First-principles data

Task: estimate the DFT (LDA) result for intermetallic Ni3Sn2Bi2 (space group Cm) ((010)-plane biaxial strain: -3%) (remark: doubtful: the k-mesh, or the interpolation on it, may be too coarse).
Answer: density of states within about 0.2 eV of the Fermi energy 0.425 states/eV per atom

Q: What does DFT (PBEsol) give for intermetallic RuCuAl4 (space group P4/mmm) ((110)-plane biaxial strain: +0.75%)?
A: The density of states within about 0.2 eV of the Fermi energy is 0.351 states/eV per atom, the E(ε) − E(0) is 1.084 meV/atom and the average in-plane normal stress (+ tensile, − compressive) is 1.509 GPa.